Simulation summary

Formula, System, Functional, Average length of the stretching bonds [Å]
α-cristobalite SiO2(101) with 4.9 single silanols per nm², "band of the Si-O stretch of OH bonded to Si (mixed with the bend of OH bonded to Si; motion of the slab's own bonds; the lower in wavenumber of 2 such; 2 modes per cell) at the reacting site before the step O-MoOCl3* + H2O → O-MoOCl2(OH)* + HCl (earlier: MoOCl4 binds at O-H and loses Cl as HCl), 1.6 nm² cell", DFT-PBEsol, 1.642